r²SCAN predicts that MnZn2Ga [P4/mmm] has a density of 7.59 g/cm³, an energy above competing phases of -2 meV/atom, a cohesive energy of 2.38 eV/atom and a states at Fermi level of 0.31 per eV per atom.

Experimentally, NbAl3 (DO22, I4/mmm) has a density of 4.5 g/cm³ (approximate). r²SCAN gives D022 niobium trialuminide a density of 4.58 g/cm³, an energy above competing phases of -79 meV/atom, a cohesive energy of 4.78 eV/atom and a states at Fermi level of 0.13 per eV per atom.

r2SCAN+rVV10 predicts that Zn4Te3Se [P-43m] has a density of 5.63 g/cm³, an energy above competing phases of 18 meV/atom and a cohesive energy of 2.71 eV/atom.

r²SCAN gives orthorhombic ordered Sn₀.₇₅Ge₀.₂₅O₂ [Immm] a density of 6.75 g/cm³, an energy above competing phases of 34 meV/atom and a cohesive energy of 4.81 eV/atom.